First-principles data

Crystal; System; Theory; Mean Cu bond length in the bulk-like region of a domain [Å]; Cu mean bond length (domain wall) [Å]
(21-30) 180° domain wall in wurtzite CuBr; IDB* inversion domain boundary, kinks every 2½ unit cells, wall step by motion of these kinks, biaxial strain of -3% normal to the c axis; r²SCAN+rVV10; 2.416; 2.432